Calculated properties

Compound; Symmetry; System; Functional; Work function [eV]
TaZr₂C₃; P3̄m1, trigonal; (101̄0) face, 8.4 Å film; r²SCAN; 3.6